Computed values

tetragonal Mg2O4Pd (space group #91) by HSE06 → theoretical VBM–CBM gap 3.36 eV
RbLa2Te3 (space group P-3m1) by r2SCAN → density ρ 5.34 g/cm3, formation energy with respect to competing phases 10 meV atom⁻¹, cohesive energy Ec 4.35 eV/atom, density of states at the Fermi level 0.36 per eV per atom